First-principles data

Task: estimate the PBE result for Zn₃InAlO₆ in #160 (remark: doubtful: it includes the strain energy of another functional's geometry).
Answer: formation energy per atom -1.96 eV per atom

Q: What does PBEsol give for In2Ga3AlAs6 in Cm (-2% uniaxial strain along [100])?
A: The cell parameter a is 13.35 Å, the length of lattice vector b is 4.114 Å, the c lattice constant is 11.67 Å, the mass per unit volume is 5.227 g/cm³, the average distance from each atom to its closest neighbor is 2.463 Å and the shortest center-to-vertex distance in the As coordination polyhedron is 2.413 Å.

Q: What does PBE give for ditungsten boride (W₂B) in #60?
A: The formation energy per atom is -0.12 eV per atom.
In the lab, W2B (I4/mcm) shows a formation enthalpy of -87 kJ/mol (single crystal).

Q: What does PBE give for LiCo₆B₄ in #187 (on the lattice of LiCo6P4) (remark: doubtful: a control may not isolate what it is meant to, or may not be quite as described)?
A: The density of electronic states g(E) within roughly 0.4 eV on either side of the Fermi level is 1.063 states/eV per atom.

Task: estimate the PBEsol result for PtCu₃ in #12 (+2.25% shear strain between [100] and [010]).
Answer: density of electronic states g(E) within roughly 0.2 eV on either side of the Fermi level 0.361 states/eV per atom, Fermi velocity averaged over the Fermi surface 6.731 10⁵ m/s, total energy per atom referenced to zero strain 1.137 meV/atom and shearing stress (τ) 1.316 GPa

Q: What does GW (G0W0@LDA) give for YScAlN3 in P3m1?
A: The calculated bandgap energy is 1.24 eV.

Q: What does rev-vdW-DF2 give for Pt₄SSe₇ in #156?
A: The formation energy per atom is -0.38 eV per atom.

Q: What does PBE give for Hf₂WSiO₈ in #6 (remark: doubtful: it includes the strain energy of another functional's geometry)?
A: The formation energy per atom is -2.68 eV per atom.

Q: What does PBE give for FeO in Fm-3m?
A: The cell parameter a is 4.311 Å, the mass per unit volume is 5.957 g/cm³, the average distance from each atom to its closest neighbor is 2.155 Å, the shortest center-to-vertex distance in the Fe coordination polyhedron is 2.155 Å and the distance from iron to the furthest atom in its first coordination sphere is 2.155 Å.
When it is measured, a = 4.307 Å (rock-salt, X-ray powder diffraction) and the density is 5.8 g/cm³ (293 K).

Q: What does r2SCAN+D3(BJ) give for CdI2-type MgI2 in P-3m1 (-1.6% biaxial strain in the (0001) plane)?
A: The lowest zone-centre optic mode frequency (negative when imaginary) is 67.49 cm⁻¹.

Task: estimate the LDA (VWN) result for PdAg3Cu2Sn2 in Pm.
Answer: density of electronic states g(E) within roughly 0.2 eV on either side of the Fermi level 0.306 states/eV per atom

Q: What does LDA give for scandium aluminate (ScAlO₃) in #194?
A: The conduction-band effective mass is 1.30 m_e.